Simulation summary

GGA-PBEsol gives Mg2NiAg in P4/mmm a C13 of 75.58 GPa, a C33 of 92.04 GPa, a C44 of 64.68 GPa, a Poisson's ratio (Voigt–Reuss–Hill average) of 0.321, an aggregate compressional wave velocity VP of 4.733 km s⁻¹ and a transverse wave speed cT in a polycrystalline solid of 2.428 km s⁻¹.
GGA-PBEsol gives ZrTiCoPd in P4mm a C13 of 130.6 GPa, a C33 of 269.2 GPa, a C44 of 50.49 GPa, a Poisson's ratio (Voigt–Reuss–Hill average) of 0.382, an aggregate compressional wave velocity VP of 5.213 km s⁻¹ and a transverse wave speed cT in a polycrystalline solid of 2.278 km s⁻¹.
BEEF-vdW predicts that ordered Mg0.5Cd0.25Hg0.25Se in I-42m has a C13 of 35.80 GPa, a C33 of 50.83 GPa, a C44 of 21.01 GPa and a Poisson's ratio (Voigt–Reuss–Hill average) of 0.343.
HSE gives Y2MnGa3 in P6_3/mmc a C13 of 36.38 GPa, a C33 of 158.4 GPa, a C44 of 49.42 GPa, a max. atomic spin moment ms of 4.292 μ_B and a Poisson's ratio (Voigt–Reuss–Hill average) of 0.216.
HSE gives CrPdAu2 in P4/mmm a C13 of 115.8 GPa, a C33 of 176.5 GPa, a C44 of 63.48 GPa, a max. atomic spin moment ms of 4.047 μ_B, a Poisson's ratio (Voigt–Reuss–Hill average) of 0.347 and an aggregate compressional wave velocity VP of 3.760 km s⁻¹.
GGA-PBEsol predicts that ordered Mg0.4Cd0.2Zn0.4S in I-4m2 has a C13 of 56.87 GPa, a C33 of 86.13 GPa, a C44 of 30.27 GPa, a Poisson's ratio (Voigt–Reuss–Hill average) of 0.346, an aggregate compressional wave velocity VP of 5.250 km s⁻¹ and a transverse wave speed cT in a polycrystalline solid of 2.545 km s⁻¹.
GGA-PBEsol predicts that Nb3MoCo8 in P3m1 has a C13 of 171.0 GPa, a C33 of 452.4 GPa, a C44 of 82.07 GPa, a max. atomic spin moment ms of 0.408 μ_B and a Poisson's ratio (Voigt–Reuss–Hill average) of 0.311.
GGA-PBEsol gives Rh3Cu in R-3m a C13 of 150.7 GPa, a C33 of 448.7 GPa, a C44 of 108.3 GPa, a Poisson's ratio (Voigt–Reuss–Hill average) of 0.284, an aggregate compressional wave velocity VP of 6.034 km s⁻¹ and a transverse wave speed cT in a polycrystalline solid of 3.314 km s⁻¹.